We ran r2SCAN+rVV10 on a tetragonal Sn(110)/orthorhombic LaYO₃(001) stack (remark: this method failed a lab check: work of separation) and found that its work of separation is 0.98 J/m².
When the Gd_{Sr} defect in Sr₂AlGeP in P2₁/m (lattice site 2e (0.23, 0.25, 0.96), growth environment where the defect forms most readily) is calculated with r2SCAN+rVV10 with HSE06 band edges (remark: further charges may be stable), the formation energy with Fermi level at valence band top (charge +1) is 0.22 eV and the formation energy with Fermi level at valence band top (charge 0) is 0.89 eV.
We ran DFT (r2SCAN) on rutile-type OsO₂ and found that its field gradient Vzz (Os) is -26.1 ×10²¹ V/m², its field gradient's asymmetry (Os) is 0.14, its quadrupole coupling size (Os) is 543 MHz and its highest NQR line (Os) is 272 MHz.
When the 189Os Mössbauer spectrum of Ca2CdOsO6 in R3 is calculated with DFT (r2SCAN), the quadrupole coupling (Os) is 12.71 mm/s, the field gradient Vzz (Os) is 17.9 ×10²¹ V/m² and the field gradient's asymmetry (Os) is 0.00.
We ran DD-RSH-CAM on the Ti_{Zn} defect in zinc-blende ZnSe in F4̄3m and found that its zero phonon line (hole capture at charge 0) is 1.61 eV and its emission peak if radiative (hole capture at charge 0) is 1.27 eV.
We ran DFT (r2SCAN) on Rh₃IrZn₄ in P4/mmm and found that its field gradient Vzz (Ir) is -0.09 ×10²¹ V/m², its field gradient's asymmetry (Ir) is 0.00, its quadrupole coupling size (Ir) is 1.83 MHz and its highest NQR line (Ir) is 0.915 MHz.
We ran r2SCAN+rVV10 and r2SCAN on SnI₂O₆F₂ in P2₁ and found that its electron polaron mass is 2.9 m_e.
When Mo₁₄N₁₀Ni₇₆ glass is calculated with DFT (r2SCAN) (remark: a learned potential made the glass; the density missed its lab check), the mean coordination by solid-angle shells is 11.427 and the mean bond length by solid-angle shells is 2.485 Å.
We ran HSE06+SOC on holes in BaSrGe in Pnma and found that its Seebeck coefficient at 600 K (doping 1e+21 per cm³) is 68 μV/K.
When Sr₂Ca in Cm is calculated with DFT (r2SCAN), the resistivity times mean free path along worst axis is 163 ×10⁻¹⁶ Ω m² and the spin polarisation of current is 84 %.
We ran r2SCAN+rVV10 on a perovskite LaRhO₃(100)/cubic GaN(110) stack and found that its interface dipole is -1.01 eV.
We ran HSE06 with a spin-orbit shift on the 2D heterostructure SnS₂/BiTeBr and found that its calculated lower sheet's gap is 1.226 eV and its calculated upper sheet's gap is 2.457 eV.
We ran DFT (r2SCAN) on MnIrGe₂ in C2/m and found that its field gradient Vzz (Ir) is 9.48 ×10²¹ V/m², its field gradient's asymmetry (Ir) is 0.99, its quadrupole coupling size (Ir) is 187 MHz and its highest NQR line (Ir) is 108 MHz.
We ran hybrid DFT (HSE06) on Rb3Na2GaF9 in P-3m1 and found that its calculated band gap is 0.26 eV.
When Se2S in P21 is calculated with HSE06+SOC, the undoped conductivity over relaxation time (900 K) is 1.9e-05 ×10¹⁸ per Ω m s.
We ran DFT (r2SCAN) on Sc₄Ru₃Au in P4/mmm and found that its field gradient Vzz (Au) is 5.33 ×10²¹ V/m², its field gradient's asymmetry (Au) is 0.00, its quadrupole coupling size (Au) is 70.4 MHz and its highest NQR line (Au) is 35.2 MHz.
When p-type carriers in double perovskite Ca₂GaTaO₆ is calculated with HSE06+SOC (remark: The holes are so heavy that they may hop rather than move in bands, which the calculation assumes), the highest power factor over relaxation time (300 K) is 15 ×10¹⁰ W/(m K² s), the highest power factor over relaxation time (600 K) is 20 ×10¹⁰ W/(m K² s) and the highest power factor over relaxation time (900 K) is 23 ×10¹⁰ W/(m K² s).
When SrMg3Au in P21/m is calculated with DFT (r2SCAN), the field gradient Vzz (Au) is -18.5 ×10²¹ V/m² and the field gradient's asymmetry (Au) is 0.81.
We ran DFT (r2SCAN) on the 197Au Mössbauer spectrum of Cu2Au2Zn3 in R-3m and found that its quadrupole splitting (Au) is 0.30 mm/s, its field gradient Vzz (Au) is 2.81 ×10²¹ V/m² and its field gradient's asymmetry (Au) is 0.00.
We ran r2SCAN with HSE06 band edges on the F_{S} defect in La₃CuO₂S₃ in Pnma (4c site at fractional coordinates (0.09, 0.25, 0.43), growth optimized for forming this defect) (remark: further charges may be stable) and found that its formation energy with Fermi level in mid gap is 1.22 eV.
When Sr3AuSn3Bi2 in P-62m is calculated with r2SCAN+rVV10, the field gradient Vzz (Au) is -4.84 ×10²¹ V/m² and the field gradient's asymmetry (Au) is 0.00.
When the 197Au nuclear gamma resonance (NGR) spectrum of Ca₃PdAu in P2₁/c is calculated with DFT (r2SCAN), the quadrupole splitting (Au) is -1.18 mm/s, the field gradient Vzz (Au) is -11.0 ×10²¹ V/m² and the field gradient's asymmetry (Au) is 0.30.
When BaAu₆Si in R3̄m is calculated with DFT (r2SCAN), the field gradient Vzz (Au) is -15.7 ×10²¹ V/m² and the field gradient's asymmetry (Au) is 0.54.
When a film of Bi(0001) on SnO2-terminated BaSnO₃(001) (cubic perovskite structure) is calculated with r2SCAN+rVV10 (remark: this method failed a lab check: a work of adhesion's change between two substrates), the work of adhesion (at most twice the metal's surface energy) is 0.73 J/m².